1. amorphous indium gallium zinc oxide with an atomic ratio of In:Ga:Zn = 2:1:1, O atom (bonded to 2 Ga and 2 Zn; 3.06 Å from the defect) at interstitial H (charge -1; as a hydroxyl; nearest metals Ga at 2.3 Å, Ga at 2.4 Å, Zn at 2.6 Å, Zn at 2.6 Å and Zn at 2.6 Å): r2SCAN (remark: such values missed their lab check; a learned potential made the glass; it may ionize in a larger cell; metals trap two of the electrons, and in HSE06 such forms are almost never as stable as charge +1) quadrupole coupling C_Q of ¹⁷O 2.24 MHz, field-gradient asymmetry η 0.67
2. amorphous InGaZnO4 of low density (5.53 g/cm³), O atom (bonded to 3 In and 1 Zn at 1.98 to 2.25 Å), defect-free, quenched sample 5: r2SCAN (remark: such values missed their lab check; a learned potential made the glass) quadrupole coupling C_Q of ¹⁷O 1.52 MHz, field-gradient asymmetry η 0.75
3. amorphous indium gallium zinc oxide with an atomic ratio of In:Ga:Zn = 2:1:3, O atom (bonded to 2 In, 1 Ga and 1 Zn; 2.81 Å from the defect) at an O vacancy holding one H (charge -1; as H on metal; the missing O was bonded to 1 In, 2 Ga and 1 Zn; nearest metals Ga at 1.3 Å, In at 1.7 Å, Zn at 2.7 Å, Ga at 3.1 Å and Zn at 3.3 Å): HSE06 on r2SCAN geometries (remark: such values missed their lab check; a learned potential made the glass; metals trap two of the electrons, and in HSE06 such forms are almost never as stable as charge +1) quadrupole coupling C_Q of ¹⁷O 2.72 MHz
4. In2O3 in the amorphous phase, O atom (bonded to 3 In; 1.66 Å from the defect) at interstitial H (charge -1; as a hydroxyl; nearest metals In at 2.6 Å, In at 2.7 Å, In at 2.8 Å, In at 2.9 Å and In at 2.9 Å): r2SCAN (remark: such values missed their lab check; a learned potential made the glass; it may ionize in a larger cell; metals trap two of the electrons, and in HSE06 such forms are almost never as stable as charge +1; includes a lasting rearrangement of the glass) quadrupole coupling C_Q of ¹⁷O 3.72 MHz, field-gradient asymmetry η 0.55
5. amorphous indium gallium zinc oxide with an atomic ratio of In:Ga:Zn = 2:2:1, O atom (bonded to 3 In; 3.91 Å from the defect) at interstitial H (charge -1; as H on metal; nearest metals In at 1.9 Å, In at 2.0 Å, In at 2.2 Å, Zn at 2.9 Å and Ga at 3.2 Å): HSE06 on r2SCAN geometries (remark: such values missed their lab check; a learned potential made the glass; usually not the lowest form at this charge) quadrupole coupling C_Q of ¹⁷O 4.62 MHz
6. amorphous indium gallium zinc oxide with an atomic ratio of In:Ga:Zn = 1:3:2, O atom (bonded to 1 In, 2 Ga and 1 Zn; 3.46 Å from the defect) at interstitial H (charge +1; as a hydroxyl; nearest metals Zn at 2.4 Å, Ga at 2.4 Å, In at 2.7 Å, Zn at 3.1 Å and In at 3.1 Å): r2SCAN (remark: such values missed their lab check; a learned potential made the glass) quadrupole coupling C_Q of ¹⁷O 1.62 MHz, field-gradient asymmetry η 0.33
7. amorphous indium gallium zinc oxide with an atomic ratio of In:Ga:Zn = 4:1:1, O atom (bonded to 4 In; 3.93 Å from the defect) at interstitial H (charge -1; as H on metal; nearest metals In at 1.9 Å, In at 2.1 Å, In at 2.9 Å, In at 3.0 Å and Zn at 3.4 Å): LAK on r2SCAN geometries (remark: such values missed their lab check; a learned potential made the glass; usually not the lowest form at this charge) quadrupole coupling C_Q of ¹⁷O -2.57 MHz
8. amorphous In-Ga-Zn oxide (In:Ga:Zn = 1:4:1), O atom (bonded to 3 Ga; 2.68 Å from the defect) at an O vacancy holding two H (charge 0; as two H on metals; the missing O was bonded to 3 Ga; nearest metals Ga at 1.8 Å, Ga at 2.0 Å, Ga at 2.4 Å, Ga at 2.8 Å and Zn at 3.2 Å): LAK on r2SCAN geometries (remark: such values missed their lab check; a learned potential made the glass) quadrupole coupling C_Q of ¹⁷O 4.79 MHz
9. amorphous indium gallium zinc oxide with an atomic ratio of In:Ga:Zn = 1:1:2, O atom (bonded to 1 In and 2 Ga; 2.73 Å from the defect) at an O vacancy holding one H (charge +1; as H on metal; the missing O was bonded to 1 In, 1 Ga and 2 Zn; nearest metals Zn at 1.9 Å, Ga at 1.9 Å, In at 2.2 Å, Zn at 2.4 Å and In at 3.4 Å): HSE06 on r2SCAN geometries (remark: such values missed their lab check; a learned potential made the glass) quadrupole coupling C_Q of ¹⁷O 5.13 MHz
10. amorphous In-Ga oxide (In:Ga = 2:1), O atom (bonded to 4 In at 2.08 to 2.40 Å), defect-free, quenched sample 2: r2SCAN with semicore states (remark: such values missed their lab check; a learned potential made the glass) quadrupole coupling C_Q of ¹⁷O 2.42 MHz
11. amorphous indium gallium zinc oxide with an atomic ratio of In:Ga:Zn = 5:1:6, O atom (bonded to 1 In and 3 Zn; 3.23 Å from the defect) at interstitial H (charge +1; as a hydroxyl; nearest metals Zn at 2.2 Å, Zn at 2.3 Å, Zn at 2.4 Å, In at 2.8 Å and In at 2.9 Å): LAK on r2SCAN geometries (remark: such values missed their lab check; a learned potential made the glass) quadrupole coupling C_Q of ¹⁷O 1.06 MHz
12. amorphous indium gallium zinc oxide with an atomic ratio of In:Ga:Zn = 3:1:2, O atom (bonded to 2 In, 1 Ga and 1 Zn; 3.26 Å from the defect) at an O vacancy holding one H (charge +1; as H on metal; the missing O was bonded to 4 In; nearest metals In at 2.1 Å, In at 2.3 Å, In at 2.3 Å, In at 2.5 Å and Ga at 3.5 Å): HSE06 on r2SCAN geometries (remark: such values missed their lab check; a learned potential made the glass) quadrupole coupling C_Q of ¹⁷O 3.07 MHz
13. indium gallium oxide (amorphous, 1 In per 1 Ga), O atom (bonded to 1 In and 2 Ga; 3.12 Å from the defect) at interstitial H (charge -1; as H on metal; nearest metals Ga at 1.5 Å, In at 1.9 Å, In at 3.1 Å, Ga at 3.2 Å and Ga at 3.2 Å): r2SCAN (remark: such values missed their lab check; a learned potential made the glass; usually not the lowest form at this charge; the sign means little, as η is near 1) quadrupole coupling C_Q of ¹⁷O 4.49 MHz, field-gradient asymmetry η 0.98
14. amorphous indium gallium zinc oxide with an atomic ratio of In:Ga:Zn = 1:2:1, O atom (bonded to 1 In, 1 Ga and 2 Zn at 1.90 to 2.19 Å), pristine, quenched model 3: r2SCAN (remark: such values missed their lab check; a learned potential made the glass) quadrupole coupling C_Q of ¹⁷O -2.24 MHz, field-gradient asymmetry η 0.76
15. indium gallium oxide (amorphous, 3 In per 1 Ga), O atom (bonded to 2 In and 1 Ga; 3.54 Å from the defect) at an O vacancy (charge +2; the missing O was bonded to 4 In; nearest metals In at 2.0 Å, In at 2.2 Å, In at 2.3 Å, In at 3.0 Å and Ga at 3.2 Å): r2SCAN (remark: such values missed their lab check; a learned potential made the glass) quadrupole coupling C_Q of ¹⁷O 4.91 MHz, field-gradient asymmetry η 0.64
16. gallium zinc oxide (amorphous, 2 Ga per 1 Zn), O atom (bonded to 2 Ga and 1 Zn; 3.46 Å from the defect) at an O vacancy (charge 0; the missing O was bonded to 3 Ga; nearest metals Ga at 1.4 Å, Ga at 1.6 Å, Ga at 2.3 Å, Zn at 3.2 Å and Ga at 3.3 Å): LAK on r2SCAN geometries (remark: such values missed their lab check; a learned potential made the glass) quadrupole coupling C_Q of ¹⁷O 3.75 MHz